Within SevenNet-0 (machine-learned potential), CsScMgF6 (space group P312, trigonal) is found to have a ΔHf of -3.6 eV per atom.